formula, symmetry, system, method, remark, result
half-Heusler ZrPtPb, -, -, HSE06 hybrid DFT, -, calculated band gap Eg 1.11 eV
Li8Hf3TiN8, Pm, -, r2SCAN meta-GGA, -, incompressibility 130 GPa
MgZnGa2Al2Te2Se6, P2, -, r2SCAN+rVV10, -, volume per atom 26.0 Å^3/atom
SrAlTaO5, C2/c, -, HSE06 hybrid DFT, -, calculated band gap Eg 5.56 eV
Cs2AuN3, P4/mbm, -, r2SCAN+rVV10, -, net magnetization 0.00 Bohr magnetons per atom
TaNb2O3, P4/mmm, -, r2SCAN meta-GGA, -, incompressibility 268 GPa
MgAl2GeP4, I-42m, -, "the study of doping limits (r2SCAN, against HSE06's band edges)", -, p-type pinning energy relative to the VBM 1.06 eV; E_CBM − E_pin for n-type doping 0.45 eV; doping limit (lesser of n-type and p-type) 0.45 eV
MoBe2, I4/mmm, (101) surface plane, r2SCAN meta-GGA, -, specific surface energy 2.39 J m⁻²
TiAl2, C2/m, (001) surface plane, the study of adsorption in HSE06+D4 (starting from r2SCAN's structures), -, energy of adsorption of hydrogen from D4-corrected HSE06 -0.65 eV; energy of adsorption of nitrogen from D4-corrected HSE06 -1.70 eV; E_ads(H) − E_ads(N) (HSE06+D4) 1.05 eV
SrRh6SbAs3, P-6m2, -, DFT-LDA, -, incompressibility 191 GPa
Ti3S4, P-3m1, (0001) surface, r2SCAN+rVV10, -, vacuum work function 5.53 eV
Li2AlHO2, P-3m1, -, HSE06 hybrid DFT, -, calculated band gap Eg 6.28 eV
Li2MgCl4, Fd-3m, -, "r2SCAN+rVV10, quasi-harmonic to first order", -, r2SCAN-calculated average linear thermal expansivity at room temperature 27.8 ×10⁻⁶ K⁻¹; thermodynamic Gruneisen parameter γth at room temperature from the r2SCAN meta-GGA 1.51; isochoric temperature derivative of pressure at room temperature from r2SCAN 2.82 MPa/K
Hf3Pt3GaSn2, Imm2, (021) surface plane, r2SCAN meta-GGA, -, specific surface energy 1.85 J m⁻²
NbPtAl, Cmcm, -, r2SCAN meta-GGA, -, maximum local magnetic moment 0.46 Bohr magnetons; saturation magnetisation μ_0M_s 0.00 T; magnitude of the spin polarisation P at the Fermi energy 0.00 %; energy change from FM to the most stable non-FM ordering -17 meV per magnetic atom
Na2LiAlH6, P21/c, -, r2SCAN meta-GGA, -, static dielectric constant for point-charge screening 10.3
Ni8In3GaN2, P21/m, -, r2SCAN meta-GGA, -, volume per atom 12.1 Å^3/atom
CrSi2O7, C2, "(001) surface plane, spin polarisation off", r2SCAN meta-GGA, may be polar, specific surface energy 1.24 J m⁻²
Ba3NiScSiO4, P4/nmm, -, r2SCAN+rVV10, -, incompressibility 88 GPa
Hf5As4, Cmce, -, r2SCAN meta-GGA, -, enthalpy of formation -0.96 eV/atom
Ga2Ti2O7, P21/c, (100) surface plane, r2SCAN meta-GGA, -, specific surface energy 0.81 J m⁻²
NaLiMgSn2Se4, R3m, -, r2SCAN+rVV10, -, enthalpy of formation -0.96 eV/atom
Er2Os3Ir, P63/mmc, -, RPBE, -, RPBE adsorption energy of N relative to that of O 0.34 eV
B2 RuAl, -, (210) surface plane, DFT (PBEsol), -, specific surface energy 2.80 J m⁻²